Simulation summary

r2SCAN on HSE06 geometries predicts that gallium-site tungsten in wurtzite gallium nitride (charge +2, spin 1/2, about Cs symmetry, nucleus: Ga with 4 N at 1.92 to 2.00 Å, 3.27 Å from the atom with the most spin, mean of 2 alike) has a ⁶⁹Ga quadrupole coupling constant of 23.6 MHz and a net unpaired spin inside the atomic Voronoi polyhedron of 0.016 electrons.